[PET-MAD corrected by r²SCAN+U, by classical dynamics] MgHfO3 [R3c], element: O, temperature: 1200, vacancies: 2: log10 of the O tracer diffusion coefficient (or its upper bound) at 1200 K with 2% O vacancies, from MD with a DFT-corrected potential = -7.96 cm²/s, logarithm of the oxygen ion conductivity (or its upper limit) at 1200 K with 2% vacancies on the oxygen sublattice = -2.34 log₁₀ of S/cm, Arrhenius barrier E_act for O diffusion at a vacancy fraction of 2% on O sites, by MD with a DFT-corrected force field = 0.55 eV
[PET-MAD corrected by r²SCAN+U, by classical dynamics] La10Zn6O21 [Fmm2], element: O, temperature: 1200, vacancies: 2: log10 of the O tracer diffusion coefficient (or its upper bound) at 1200 K with 2% O vacancies, from MD with a DFT-corrected potential = -5.60 cm²/s, logarithm of the oxygen ion conductivity (or its upper limit) at 1200 K with 2% vacancies on the oxygen sublattice = 0.14 log₁₀ of S/cm, Arrhenius barrier E_act for O diffusion at a vacancy fraction of 2% on O sites, by MD with a DFT-corrected force field = 0.68 eV
[PET-MAD corrected by r²SCAN, by classical dynamics] BiGaO3 [R-3c, rhombohedral], element: O, temperature: 1200, vacancies: 2: log10 of the O tracer diffusion coefficient (or its upper bound) at 1200 K with 2% O vacancies, from MD with a DFT-corrected potential = -6.35 cm²/s, log₁₀ O-ion conductivity (or upper bound) at 1200 K with 2% O vacancies from MD with a DFT-corrected potential = -0.47 S/cm, Arrhenius barrier E_act for O diffusion at a vacancy fraction of 2% on O sites, by MD with a DFT-corrected force field = 0.73 eV
[PET-MAD corrected by SCAN, by classical dynamics] YBi3O6 [R3, rhombohedral], element: O, temperature: 1200, vacancies: 2: log10 of the O tracer diffusion coefficient (or its upper bound) at 1200 K with 2% O vacancies, from MD with a DFT-corrected potential = -5.31 cm²/s, log₁₀ O-ion conductivity (or upper bound) at 1200 K with 2% O vacancies from MD with a DFT-corrected potential = 0.21 S/cm, Arrhenius barrier E_act for O diffusion at a vacancy fraction of 2% on O sites, by MD with a DFT-corrected force field = 0.58 eV
[PET-OMat corrected by r²SCAN+U, by classical dynamics] rhombohedral BaCeO3, element: O, temperature: 1200, vacancies: 2: log10 of the O tracer diffusion coefficient (or its upper bound) at 1200 K with 2% O vacancies, from MD with a DFT-corrected potential = -6.27 cm²/s, logarithm of the oxygen ion conductivity (or its upper limit) at 1200 K with 2% vacancies on the oxygen sublattice = -0.83 log₁₀ of S/cm, Arrhenius barrier E_act for O diffusion at a vacancy fraction of 2% on O sites, by MD with a DFT-corrected force field = 0.42 eV
[PET-MAD corrected by r²SCAN, by classical dynamics] SrPbO3 [R-3c, rhombohedral], element: O, temperature: 1200, vacancies: 2: log10 of the O tracer diffusion coefficient (or its upper bound) at 1200 K with 2% O vacancies, from MD with a DFT-corrected potential = -6.34 cm²/s, log₁₀ O-ion conductivity (or upper bound) at 1200 K with 2% O vacancies from MD with a DFT-corrected potential = -1.01 S/cm, Arrhenius barrier E_act for O diffusion at a vacancy fraction of 2% on O sites, by MD with a DFT-corrected force field = 0.48 eV
[PET-MAD corrected by r²SCAN+U, by classical dynamics] anatase (TiO2), element: O, temperature: 1200, vacancies: 2: log10 of the O tracer diffusion coefficient (or its upper bound) at 1200 K with 2% O vacancies, from MD with a DFT-corrected potential = -6.36 cm²/s, logarithm of the oxygen ion conductivity (or its upper limit) at 1200 K with 2% vacancies on the oxygen sublattice = -0.11 log₁₀ of S/cm
[PET-MAD corrected by r²SCAN+U, by classical dynamics] PbHfO3 [R-3c, rhombohedral], element: O, temperature: 1200, vacancies: 2: log10 of the O tracer diffusion coefficient (or its upper bound) at 1200 K with 2% O vacancies, from MD with a DFT-corrected potential = -7.24 cm²/s, logarithm of the oxygen ion conductivity (or its upper limit) at 1200 K with 2% vacancies on the oxygen sublattice = -1.81 log₁₀ of S/cm, Arrhenius barrier E_act for O diffusion at a vacancy fraction of 2% on O sites, by MD with a DFT-corrected force field = 0.60 eV
[PET-MAD corrected by r²SCAN, by classical dynamics] SiO2 [P6222] (remark: an upper limit): log10 of the O tracer diffusion coefficient (or its upper bound) at 1200 K with 2% O vacancies, from MD with a DFT-corrected potential = -8.00 cm²/s, logarithm of the oxygen ion conductivity (or its upper limit) at 1200 K with 2% vacancies on the oxygen sublattice = -2.51 log₁₀ of S/cm
[PET-MAD corrected by r²SCAN, by classical dynamics] BaPbO2 [C2/c, monoclinic], element: O, temperature: 1200, vacancies: 2: log10 of the O tracer diffusion coefficient (or its upper bound) at 1200 K with 2% O vacancies, from MD with a DFT-corrected potential = -7.04 cm²/s, log₁₀ O-ion conductivity (or upper bound) at 1200 K with 2% O vacancies from MD with a DFT-corrected potential = -1.89 S/cm, Arrhenius barrier E_act for O diffusion at a vacancy fraction of 2% on O sites, by MD with a DFT-corrected force field = 1.11 eV
[PET-MAD corrected by r²SCAN+U, by classical dynamics] dolomite CaMg(CO3)2 [R-3], element: O, temperature: 1200, vacancies: 2: log10 of the O tracer diffusion coefficient (or its upper bound) at 1200 K with 2% O vacancies, from MD with a DFT-corrected potential = -6.79 cm²/s, logarithm of the oxygen ion conductivity (or its upper limit) at 1200 K with 2% vacancies on the oxygen sublattice = -1.46 log₁₀ of S/cm, Arrhenius barrier E_act for O diffusion at a vacancy fraction of 2% on O sites, by MD with a DFT-corrected force field = 0.58 eV
[PET-MAD corrected by r²SCAN+U, by classical dynamics] CaTiO3 [R-3c, rhombohedral], element: O, temperature: 1200, vacancies: 2: log10 of the O tracer diffusion coefficient (or its upper bound) at 1200 K with 2% O vacancies, from MD with a DFT-corrected potential = -6.49 cm²/s, logarithm of the oxygen ion conductivity (or its upper limit) at 1200 K with 2% vacancies on the oxygen sublattice = -0.80 log₁₀ of S/cm, Arrhenius barrier E_act for O diffusion at a vacancy fraction of 2% on O sites, by MD with a DFT-corrected force field = 0.49 eV